First-principles data

When a (1 1 0) slab of Ba₂SrMg (P4mm) (film 12.0 angstroms in thickness) is calculated with HSE06 hybrid DFT (remark: doubtful), the near-Fermi-level density of states (DOS, window half-width ≈ 0.2 eV) is 1.203 states/eV per atom.
We ran DFT (PBEsol) on a (1 1 0) slab of tetragonal Zr₂Cu (film 9.0 angstroms in thickness) and found that its near-Fermi-level density of states (DOS, window half-width ≈ 0.2 eV) is 1.269 states/eV per atom.
When a (1 0 1) slab of LaNi₄Ge₂ (I4/mcm) (film 7.8 angstroms in thickness) is calculated with r2SCAN meta-GGA, the near-Fermi-level density of states (DOS, window half-width ≈ 0.2 eV) is 0.718 states/eV per atom.
When a (1 0 0) slab of TiRh₂Al (I4/mmm) (film 4.1 angstroms in thickness) is calculated with DFT (PBEsol), the near-Fermi-level density of states (DOS, window half-width ≈ 0.2 eV) is 0.834 states/eV per atom.
When the (11-20) surface of Zr3TaC2N2 (R-3m) (6.4 Å film) is calculated with HSE06 hybrid DFT (remark: doubtful), the near-Fermi-level density of states (DOS, window half-width ≈ 0.2 eV) is 0.339 states/eV per atom.
We ran r2SCAN meta-GGA on SrCo₂Ga₅ (Immm) and found that its near-Fermi-level density of states (DOS, window half-width ≈ 0.2 eV) is 0.558 states/eV per atom.
We ran MVS on a (0 1 0) slab of Mg₂LaPd (Cmcm) (film 10.4 angstroms in thickness) and found that its near-Fermi-level density of states (DOS, window half-width ≈ 0.2 eV) is 0.750 states/eV per atom.
When a slab model of the (010) surface of MoCr (~11 Å slab cut parallel to {110} of the cubic parent structure, with V occupying the outermost Cr sites) is calculated with LDA (VWN), the near-Fermi-level density of states (DOS, window half-width ≈ 0.2 eV) is 0.888 states/eV per atom.
When BaPdNiGa (R3m) is calculated with MGGAC, the near-Fermi-level density of states (DOS, window half-width ≈ 0.2 eV) is 0.508 states/eV per atom and the avg. Fermi velocity vF is 4.428 10⁵ m/s.
When a (101̄0) slab of Pd₂Ag₇ (P3̄1m) (film 12.8 angstroms in thickness) is calculated with DFT-LDA (remark: doubtful), the near-Fermi-level density of states (DOS, window half-width ≈ 0.2 eV) is 0.404 states/eV per atom.
When a slab model of the (001) surface of Li₂CuSn₂ (thickness of about 10 Å, with substitution of the outermost Li by Zn) is calculated with r2SCAN meta-GGA (remark: doubtful), the near-Fermi-level density of states (DOS, window half-width ≈ 0.2 eV) is 0.473 states/eV per atom.
We ran DFT (PBEsol) on a (0001) slab of hafnium digermanide (HfGe₂) (P6₂22) (film 16.3 angstroms in thickness) (remark: doubtful) and found that its near-Fermi-level density of states (DOS, window half-width ≈ 0.2 eV) is 0.452 states/eV per atom.
When the (110) surface of AgSn4Sb5 (I4/mmm) (12.0 Å film) is calculated with DFT-LDA (remark: doubtful), the near-Fermi-level density of states (DOS, window half-width ≈ 0.2 eV) is 0.472 states/eV per atom.
We ran DFT (PBEsol) on a (1 1 0) slab of CoPt₂Ni (P4/mmm) (film 7.5 angstroms in thickness) and found that its near-Fermi-level density of states (DOS, window half-width ≈ 0.2 eV) is 1.322 states/eV per atom, its spin polarization near the Fermi level is -47.70 % and its maximum local spin moment is 1.980 μB.
When a (1 0 0) slab of SmScSi (I4/mmm) (film 4.2 angstroms in thickness) is calculated with DFT (PBEsol), the near-Fermi-level density of states (DOS, window half-width ≈ 0.2 eV) is 3.686 states/eV per atom, the spin polarization near the Fermi level is 87.75 % and the maximum local spin moment is 5.704 μB.
We ran DFT (PBEsol) on a (1 0 0) slab of YNiGe₂ (Cmcm) (film 4.0 angstroms in thickness) and found that its near-Fermi-level density of states (DOS, window half-width ≈ 0.2 eV) is 0.738 states/eV per atom.